Formula & Symmetry & System & Functional & Remark & Formation enthalpy [eV] \\
\hline
Ge7Si3C4 & Cm & neutral missing Ge atom (site 3 of 7), 42-atom cell, μ_i = μ_i(pure element) & LDA & doubtful: it includes the strain energy of another functional's geometry & 2.77 \\
Zr2PdNi3In2 & P-4m2 & neutral Zr-on-In antisite, 32-atom cell, from the pure elements & HSE & doubtful: it includes the strain energy of another functional's geometry & 0.53 \\
Ga2In3P4As & Cm & neutral missing P atom (site 2 of 4), 30-atom cell, μ_i = μ_i(pure element) & GGA-PBEsol & doubtful & 2.60 \\
GaAl2P2Sb & Imm2 & neutral Al vacancy (next to 4 P), 30-atom cell, from the pure elements & OFR2 & doubtful: it includes the strain energy of another functional's geometry & 4.28 \\
Ga6PAs2Sb3 & P3m1 & neutral interstitial H atom, 36-atom cell, μ_i = μ_i(pure element) & HSE & doubtful: it includes the strain energy of another functional's geometry & 1.56 \\
K4PtP2 & R-3m & neutral P vacancy, 28-atom cell, from the pure elements & HSE & doubtful: it includes the strain energy of another functional's geometry & 1.56 \\
Cu2Sr5O8 & I4/mmm & neutral missing Sr atom (site 1 of 2), 45-atom cell, μ_i = μ_i(pure element) & vdW-DF-cx & doubtful: it includes the strain energy of another functional's geometry & 6.51 \\
Mo3TaSSe7 & P3m1 & neutral missing Mo atom (site 2 of 3), 36-atom cell, μ_i = μ_i(pure element) & r2SCAN+D3(BJ) & - & 5.79 \\
PtIr3Zr2Si4 & P-4m2 & neutral missing Zr atom, 30-atom cell, μ_i = μ_i(pure element) & GGA-PBEsol & - & 3.83 \\
SnCrV3Te8 & R3m & neutral missing Te atom (next to 1 Sn and 3 V), 26-atom cell, μ_i = μ_i(pure element) & SevenNet-0 (machine-learned potential) & - & 1.21 \\
Pt3RhCa2 & R-3m & neutral missing Rh atom, 24-atom cell, μ_i = μ_i(pure element) & GGA-PBEsol & - & 1.52 \\
Zn2Pd9V & P4/mmm & neutral missing Pd atom (site 3 of 4), 48-atom cell, μ_i = μ_i(pure element) & PET-OMat-S (machine-learned potential) & - & 1.30 \\
Cd3Hg2Te5 & Cm & neutral Cd interstitial, 30-atom cell, from the pure elements & MS-B86bl & doubtful: it includes the strain energy of another functional's geometry & 0.83 \\
CuNi14Co & Amm2 & neutral missing Ni atom (site 2 of 7), 48-atom cell, μ_i = μ_i(pure element) & PET-OMat-S (machine-learned potential) & - & 1.41 \\
Cd3Ag3Mg2 & P-6m2 & neutral missing Cd atom, 24-atom cell, μ_i = μ_i(pure element) & PET-MAD-S 1.6 (machine-learned potential) & - & 0.74 \\
Ag5La & F-43m & neutral interstitial B atom, 24-site supercell, μ_La at the La-rich limit & WC & doubtful: it includes the strain energy of another functional's geometry & 1.74 \\
In5P3Sb2 & C2 & neutral missing Sb atom, 30-atom cell, μ_i = μ_i(pure element) & HSE & doubtful: it includes the strain energy of another functional's geometry & 2.94 \\
WTaS3Te & P1 & neutral Te on the Ta site (6-fold site), 24-atom cell, μ_i = μ_i(pure element) & LDA & doubtful: it includes the strain energy of another functional's geometry & 5.95 \\
Sn4ZrS2Se8 & P1 & neutral missing Se atom (site 5 of 8), 30-atom cell, μ_i = μ_i(pure element) & PET-MAD-S 1.6 (machine-learned potential) & doubtful: it includes the strain energy of another functional's geometry & 2.30 \\
Sc5Ge3 & Fmmm & neutral missing Ge atom (9-fold site), 32-site supercell, μ_Ge at the Ge-rich limit & LDA & doubtful: it includes the strain energy of another functional's geometry & 3.25 \\
Nb4AlC2As & P-6m2 & neutral Al interstitial, 32-atom cell, from the pure elements & LAK & doubtful: it includes the strain energy of another functional's geometry & 1.18 \\
Bi2IrMg6 & P31m & neutral missing Mg atom (8-fold site), 27-atom cell, μ_i = μ_i(pure element) & mBEEF & doubtful: it includes the strain energy of another functional's geometry & 1.35 \\
Ni2Pd9Te & P4/mmm & neutral Pd on the Ni site, 24-atom cell, μ_i = μ_i(pure element) & r²SCAN & doubtful: the run may have ended in a false, metastable or unconverged electronic or spin state & -0.31 \\
GaIn2Mg5 & C2/m & neutral missing Mg atom (next to 4 Ga and 8 Mg), 32-atom cell, μ_i = μ_i(pure element) & LDA & doubtful: it includes the strain energy of another functional's geometry & 0.51 \\
Al3Ga2BAs6 & Cm & neutral missing B atom, 72-atom cell, μ_i = μ_i(pure element) & LDA & doubtful: it includes the strain energy of another functional's geometry & 1.09 \\
RuLa2BaO6 & R-3 & neutral Ba on the La site, 40-atom cell, μ_i = μ_i(pure element) & GGA-PBEsol & - & 1.74 \\
NbHf6C7 & R-3m & neutral interstitial O atom, 42-atom cell, μ_i = μ_i(pure element) & GGA-PBEsol & - & 1.05 \\
Ga2PtRu & P4/mmm & neutral Ga on the Ru site, 32-atom cell, μ_i = μ_i(pure element) & PET-OMAD-S (machine-learned potential) & - & 1.91 \\
AgIrMoW & Pmm2 & neutral W on the Ag site (next to 4 Ag, 6 Mo and 2 W), 32-atom cell, μ_i = μ_i(pure element) & HSE & doubtful: it includes the strain energy of another functional's geometry & -0.56 \\
Sn4Pd2Sb & R-3m & neutral Sn on the Sb site, 28-atom cell, μ_i = μ_i(pure element) & GGA-PBEsol & - & -0.20 \\
Ni2Ta3 & I4/mmm & neutral Ta on the Ni site, 25-site supercell, μ_Ta at the Ta-rich limit & HSE & doubtful: it includes the strain energy of another functional's geometry & 1.59 \\
Ag7Al & Fm-3m & neutral Al interstitial, 32-atom cell, Al-rich & GGA-PBEsol & - & 1.82 \\